Task: estimate the HSE06 result for NaY2AgSe4 in P2/m (-3% uniaxial strain along [010]).
Answer: longest distance from Se to its first shell of neighbours 3.016 Å and mean transverse strain 0.899 %

Q: What does r2SCAN give for Cu2CdGeSe3Te in Cm (+0.5% uniaxial strain along [010])?
A: The longest distance from Se to its first shell of neighbours is 2.688 Å and the mean transverse strain is -0.165 %.

Task: estimate the HSE06+D3 result for Mo2WSe6 in Cm (at 0.5 GPa).
Answer: longest distance from Se to its first shell of neighbours 2.508 Å and change in volume -1.604 %

Task: estimate the r2SCAN+D3(BJ) result for Hf2SnPtSe8 in P2/m (uniaxially strained by +2.4% along [100]).
Answer: longest distance from Se to its first shell of neighbours 2.735 Å and mean transverse strain -0.762 %

Q: What does r2SCAN give for Cd3Hg3Se2Te4 in Cm (uniaxially strained by +1.2% along [010])?
A: The longest distance from Se to its first shell of neighbours is 2.719 Å and the mean transverse strain is -0.420 %.

Task: estimate the HSE06 result for CdZn3Se2Te2 in Pm (under biaxial strain of -1.2% in the (010) plane).
Answer: longest distance from Se to its first shell of neighbours 2.660 Å and strain normal to the (010) plane 0.948 %

Q: What does r2SCAN give for BeInAlTeSe3 in P1?
A: The longest distance from Se to its first shell of neighbours is 2.625 Å.

Task: estimate the r2SCAN+D3(BJ) result for AlSeCl7 in P1 (pressurized to 6 GPa).
Answer: longest distance from Se to its first shell of neighbours 2.163 Å and change in volume -20.21 %